Computed values

| Compound | Symmetry | Case | Theory | Result |
|---|---|---|---|---|
| LiZnGe | F-43m | - | vdW-DF3-opt1 | mean density of states in a window of roughly ±0.2 eV centred on EF 0.362 states/eV per atom; mean Fermi velocity ⟨vF⟩ 10.70 10⁵ m/s |
| Lu2SnSe | R-3m | - | HSE06 | mean density of states in a window of roughly ±0.2 eV centred on EF 0.306 states/eV per atom; mean Fermi velocity ⟨vF⟩ 5.675 10⁵ m/s |
| Ta₂Se | P4/nmm | uniaxially strained by +2.4% along [100] | HSE06+D3(BJ) | mean density of states in a window of roughly ±0.2 eV centred on EF 0.390 states/eV per atom; energy relative to the unstrained structure 6.274 meV atom⁻¹; uniaxial stress (+ tensile, − compressive) 4.468 GPa |
| SrAg₂PtGe | I4mm | - | SG4 | mean density of states in a window of roughly ±0.2 eV centred on EF 0.452 states/eV per atom |
| SrYCd₄ | I-4m2 | - | LDA | mean density of states in a window of roughly ±0.2 eV centred on EF 0.771 states/eV per atom |
| Zr₃Ta₂AlC₂ | P3m1 | - | HSE06 | mean density of states in a window of roughly ±0.2 eV centred on EF 0.507 states/eV per atom |
| PtCo3Al4 | P4/mmm | - | vdW-DF2 | mean density of states in a window of roughly ±0.2 eV centred on EF 0.406 states/eV per atom |
| Ca₃MgN | Pm-3m | at the lattice parameters of Sr₃MgN | WC | mean density of states in a window of roughly ±0.2 eV centred on EF 0.725 states/eV per atom |